Computed values

Crystal  Space group  Case  Theory  Hole mobility calculated with full matrix elements [cm²/(V s)]
ordered W0.5Mo0.5S2  Pmma, No. 51  carriers: holes  full matrix elements in PBEsol, on HSE06's bands  11
moissanite-6H (carborundum)  -  -  full matrix elements in PBEsol, on HSE06's bands  130
SrZnOTe  R3m, No. 160  carriers: holes  full matrix elements in PBEsol, on HSE06's bands  77
Cd2AsI  I-42d, No. 122  carriers: holes  full matrix elements in PBEsol, on HSE06's bands  39
Bi2O2Se  I4/mmm  -  full matrix elements in PBEsol, on HSE06's bands  21
LiAlSi3C4  Pmn21  carriers: holes  full matrix elements in PBEsol, on HSE06's bands  260
Hg2GeSe4  I-42m, No. 121  carriers: holes  full matrix elements in PBEsol, on HSE06's bands  100
LiPN2  I-42d, No. 122  carriers: holes  full matrix elements in PBEsol, on HSE06's bands  52